DFT results

When the neutral zinc vacancy (5-fold site) in tetragonal Ca$_{2}$Cu$_{4}$Zn$_{3}$Al (space group P$\bar{4}$m2) (30-atom simulation cell) is calculated with WC, the density of states N(E) averaged over approximately E$_{F}$ ± 0.4 eV is 0.437 states/eV per atom.
When rhombohedral Li$_{8}$NbO$_{6}$ (space group R$\bar{3}$) is calculated with rMS-RPBEl (remark: doubtful: a missing or small moment may come from starting with too little spin, or none), the density of states N(E) averaged over approximately E$_{F}$ ± 0.4 eV is 0.391 states/eV per atom.